Simulation summary

Within r2SCAN meta-GGA, a neutral rhodium vacancy (12-fold site) in BaRh6Ge4 in P-6m2 (simulation box of 33 atoms) is found to have an average outward displacement of the defect's nearest neighbors of -0.008 Å and a maximum displacement of a host atom from its unrelaxed position of 0.174 Å.
Oxygen-site nitrogen in KRhO2 in R-3m (N doping level: 25%) was studied in PBEsol+DMFT, where its largest persistent d-electron local moment in the paramagnet equals 0.152 μB and its maximum equal-time d-shell moment equals 1.347 μB.
Within DFT (PBEsol), BaAg5Zn2 in Immm is found to have a mean atomic volume of 20.2 Å^3/atom.
Within r2SCAN meta-GGA, a (110)-oriented film of Cs2CrF6 (approximately 13 Å thick, with Cl on the outermost F sites) is found to have an ionization energy of 6.84 eV.
Within rev-vdW-DF2, ZrW2MoSe7S in Pm (remark: doubtful) is found to have an optical constant k at λ = 589 nm of 0.947.
Within r2SCAN+rVV10+SOC, antimony-site arsenic (3-fold site) in stibnite antimony(III) sulfide in Pnma (1 out of 16) (remark: doubtful: it includes the strain energy of another functional's geometry) is found to have a substitution energy E_sub of 0.48 eV.
Within MACE-MPA-0 (machine-learned potential), nickel-site aluminum in NbNi2Zn3 in P4/mmm (1 out of 8) is found to have a substitution energy E_sub of 0.24 eV.
The (100) surface of GdRuSi in P4/nmm (10.4 Å film) was studied in DFT (PBEsol), where its mean density of states in a window of roughly ±0.2 eV centred on E_F equals 0.897 states/eV per atom, its spin polarization P close to the Fermi level equals -7.55 % and its largest local magnetic moment (spin contribution) equals 6.854 μB.
Within r2SCAN meta-GGA, bismuth-site tellurium in SrZnBiF in P4/nmm (1 out of 8) is found to have a theoretical occupied-unoccupied gap of 0.000 eV.
A neutral native nickel interstitial in nickel in R-3m (simulation box of 27 atoms) was studied in r2SCAN meta-GGA, where its mean density of states in a window of roughly ±0.4 eV centred on E_F equals 1.286 states/eV per atom, its spin polarization P close to the Fermi level equals -73.97 %, its net magnetic moment of the simulation cell (spin only) equals 18.57 μB and its largest local magnetic moment (spin contribution) equals 0.772 μB.
Within HSE06 hybrid DFT, a (001) slab of Ti8Al in I4/mmm (3.9-Å-thick slab) is found to have a theoretical E_g of 0.00 eV.
Within MS1, a neutral selenium vacancy (site 2 of 3) in Pt4SSe3Te4 in Pm (simulation box of 24 atoms) is found to have a mean density of states in a window of roughly ±0.4 eV centred on E_F of 0.353 states/eV per atom.
ScWN3 in P21/m was studied in DFT-LDA (remark: doubtful: it includes the strain energy of another functional's geometry), where its formation energy from the elements equals -1.25 eV/atom.
Within MACE-MPA-0 (machine-learned potential), the (100) surface of Th2NSbO in I-4m2 (10.0 Å film) is found to have a γ_surf of 1.12 J/m2.
A neutral selenium vacancy (site 2 of 3) in Cu3SbSe4 in Pmn21 (simulation box of 32 atoms) was studied in DFT (PBEsol), where its mean density of states in a window of roughly ±0.4 eV centred on E_F equals 0.388 states/eV per atom.
Carbon-site phosphorus (next to 3 Ta and 3 Ti) in Ti2TaAlC2 in P-3m1 (1 out of 16) was studied in r2SCAN+SOC, where its mean density of states in a window of roughly ±0.4 eV centred on E_F equals 0.327 states/eV per atom.